Calculated properties

1. alpha-Al2O3 [R-3c], Ge on Al's site next to Hf on Al's site, charge -1, spin 1/2, about C3 symmetry, nucleus: O with 4 Al at 1.86 to 1.98 Å, 3.02 Å from the atom with the most spin, mean of 3 alike: r2SCAN on HSE06 geometries quadrupolar coupling constant χ of oxygen-17 2.18 MHz, Voronoi spin population of the atom 0.030 electrons
2. monoclinic HfO2 [P2_1/c, #14], W(Hf)–Sn(Hf) pair, charge -1, spin 1/2, about C1 symmetry, nucleus: O with 1 W at 2.12 Å, 2 Hf at 2.14 to 2.21 Å and 1 Sn at 2.38 Å, 2.12 Å from the atom with the most spin: r2SCAN on HSE06 geometries (remark: this charge is never the stable one; may be spin-contaminated) quadrupolar coupling constant χ of oxygen-17 -1.60 MHz, Voronoi spin population of the atom -0.019 electrons